Simulation summary

ωB97X-D3(BJ) gives gaseous W(iPr)F5⁻ (doublet, anion of: pentafluoro(isopropyl)tungsten) a lowest Hirshfeld spin population on one F atom of 0.00 and a highest Hirshfeld spin population on one F atom of 0.07.
ωB97X-D3(BJ) gives gaseous MoOF3 (name: trifluorooxomolybdenum) a lowest Hirshfeld spin population on one F atom of 0.03 and a highest Hirshfeld spin population on one F atom of 0.08.